First-principles data

Crystal	Symmetry	System	Theory	Remark	Computed smallest direct gap [eV]	expt.
beta-TeO3	-	-	GW (G0W0@PBE)	-	2.466	-
BiTlS2	R-3m	+1.5% (0001) biaxial strain, out-of-plane dimension fixed	WC	doubtful: the gap is so narrow that the bands may be crossed or inverted	0.125	unstrained BiTlS2 (R-3m): band gap 0.4 eV
tetragonal TiPbO3	-	uniaxial ε_[001] = +3%, ε⊥ = 0	DFT (PBEsol)	-	2.593	-
InAl3N4	I4/mmm	ε_[001] = +2.4%, uniaxial	HSE06@PBE	-	4.734	-